Task: estimate the rev-vdW-DF2 result for HBr adsorbed on Mo(321).
Answer: zero-point energy change on adsorption 0.02 eV, net Bader charge on the adsorbate -0.09 e, work function change on adsorption (one adsorbate per 1.11 nm²) -0.50 eV and highest harmonic wavenumber of the adsorbate 1891 cm-1

Task: estimate the r2SCAN meta-GGA result for Si substituting for Ni at the Σ3 (112)[1-10] symmetric tilt grain boundary in CsCl-type NiAl (substituting for Ni 1.3 Å from the boundary plane, one solute atom per 0.80 nm²) (remark: not checked against measurements).
Answer: segregation energy from a substitutional site in bulk NiAl (negative if bound) -0.60 eV

Q: What does r2SCAN-D4//ωB97X-D3(BJ) give for the gas-phase dissociative electron attachment e⁻ + S(OH)(OiPr) → S(OiPr)⁻ + OH (remark: not checked against measurements)?
A: The thermochemical threshold energy at 0 K is 1.45 eV.

Task: estimate the r2SCAN+rVV10 result for polar orthorhombic (Pca21) Hf0.5Zr0.5O2 with Al on 12.5% of the cation sites, Ge on 6.25% of the cation sites and compensating vacancies on 3.12% of the O sites (stress-free, one quasi-random Hf13Zr13Al4Ge2O62 cell) (remark: not checked against measurements; the polar phase is strongly distorted).
Answer: mean optical permittivity 4.59

Q: What does DFT (PBEsol) give for a kink site on a step edge running along [011] on the (100) face of iridium (Ir) (No. 225) (unreconstructed, from the vicinal (11 -2 1) surface with kinks 8.1 Å apart and terraces 9.9 Å wide)?
A: The lowering of the kink energy by relaxation is 77 meV and the number of missing neighbours per kink (within 3.25 Å, beyond the straight step's) is 1.

Q: What does ωB97M-V/SMD//B3LYP-D4 give for the second transition state in the aqueous cleavage of the Si-N bond of Si(NH2)3-NH2 (a cluster model of silicon nitride) by water (helped by F⁻) (3 further explicit waters, etchant at 1 mol/L, associative path; at this point: Si-N breaks)?
A: The Si-N Wiberg bond order (bond to the leaving group) is 0.13, the intrinsic atomic orbital charge on the central Si is 1.78 e and the intrinsic atomic orbital charge on the leaving N is -0.86 e.

Q: What does PBE0-D3(BJ)//ωB97X-D3(BJ) give for the gas-phase dissociative ionization e⁻ + Se(tBu)Cl → Se(tBu)⁺ + Cl + 2 e⁻ (remark: not checked against measurements)?
A: The thermochemical threshold energy at 0 K is 11.09 eV.

Q: What does DFT (PBEsol) give for BaAu (No. 62) (r2SCAN structure, axes b < c < a)?
A: The product ρλ of resistivity and mean free path (constant mean free path, along a) is 29.6 ×10⁻¹⁶ Ω m², the product ρλ of resistivity and mean free path (constant mean free path, along b) is 20.5 ×10⁻¹⁶ Ω m², the product ρλ of resistivity and mean free path (constant mean free path, along c) is 28.9 ×10⁻¹⁶ Ω m² and the product ρλ of resistivity and mean free path (constant mean free path, from the conductivity's mean over directions) is 25.6 ×10⁻¹⁶ Ω m².

Q: What does HSE06-D3(BJ)//r2SCAN+rVV10 give for the reaction N-Ta(NMe2)4* + NH3 → N-Ta(NH2)(NMe2)3* + HNMe2 (co-reactant's ligand exchange; following N-H* + Ta(NMe2)5 → N-Ta(NMe2)4* + HNMe2; the grafted Ta is bonded to one NH of the surface) on β-Si3N4(0001) substrate with reactive-site densities of 6.0 NH2/nm² and 6.0 NH/nm² (1.50 nm² cell) (remark: r2SCAN+rVV10 missed its lab check on barriers)?
A: The activation barrier (from the adsorbed state) is 0.97 eV, the transition-state energy (relative to the separated reactants) is 0.64 eV, the reverse barrier (from the adsorbed products) is 0.84 eV and the overall barrier (largest rise from any state to a later one, desorption included) is 0.97 eV.

Q: What does DD-PBE0 give for interstitial H in amorphous In-Ga-Zn oxide (In:Ga:Zn = 1:1:2) (162-atom sample no. 4) (remark: a learned potential made the glass; not checked against measurements)?
A: The transition level below conduction band (+1/-1, between each charge's most stable site, counting only the hydride at -1) is -0.49 eV and the transition level below conduction band (+1/-1, between each charge's most stable site) is -0.04 eV.

Q: What does r2SCAN with HSE06 band edges give for an Ar interstitial in diamond (carbon) (remark: the carriers may be the host's own; a lower state may be missing; an unsure finite-size correction; the host's gap may be too narrow)?
A: The transition level above valence band (+2/+1) is 0.82 eV and the transition level below conduction band (+2/+1) is 4.47 eV.

Q: What does r2SCAN meta-GGA give for ZnO:Lu (P63mc, [Lu] = 1.2×10²¹ cm⁻³, 2.78% of Zn sites) (periodic array of neutral dopants, at the undoped r2SCAN lattice) (remark: not checked against measurements)?
A: The change from spin-orbit coupling in the Fermi level's depth in the band (undoped host with as many electrons in rigid bands) is 0.001 eV.

Task: estimate the transition-state theory with Eckart tunneling on r2SCAN-D4//ωB97X-D3(BJ) result for the vapor-phase conversion of MoCl4 into MoH(OH)Cl4 via H2O oxidative addition (remark: the same calculation in ωB97M-V missed its lab check on rates; needs a change of spin, so may be far slower; may be far slower at low pressure).
Answer: log10 of the rate constant in cm³ molecule⁻¹ s⁻¹ (100 °C, singlet path, high-pressure limit) -37.8, log10 of the rate constant in cm³ molecule⁻¹ s⁻¹ (200 °C, singlet path, high-pressure limit) -32.7, log10 of the rate constant in cm³ molecule⁻¹ s⁻¹ (300 °C, singlet path, high-pressure limit) -29.3 and log10 of the rate constant in cm³ molecule⁻¹ s⁻¹ (400 °C, singlet path, high-pressure limit) -26.8

Task: estimate the DFT (PBEsol) result for the Ru monomer on Ta(110) with a quarter of the first-layer atoms replaced by Ir (remark: the same calculation in r2SCAN+rVV10 missed its lab check on metal adatoms; the added element's arrangement is assumed).
Answer: adsorption energy from the free atom (negative if bound) -7.189 eV

Q: What does r2SCAN+rVV10 give for a free-standing (100) film of 6 cation layers cut from polar orthorhombic (Pca21) HfO2 (polar axis c, with 2 HF taken up on each face per 25 Å² cell) (remark: the same calculation in HSE06 missed its lab check; sensitive to the arrangement of H; the k-mesh can miss a band edge)?
A: The ionisation energy (from the bulk band edge, mean of both faces) is 7.59 eV.

Task: estimate the r2SCAN+rVV10//rev-vdW-DF2 result for cyclopentadiene adsorbed on Ru(10-11) (remark: the same calculation in rev-vdW-DF2 missed its lab check on binding energies; some starts fell apart, so it may be short-lived).
Answer: harmonic free energy of adsorption at 10 Pa (200 °C) -1.84 eV, harmonic free energy of adsorption at 10 Pa (300 °C) -1.56 eV and harmonic free energy of adsorption at 10 Pa (400 °C) -1.27 eV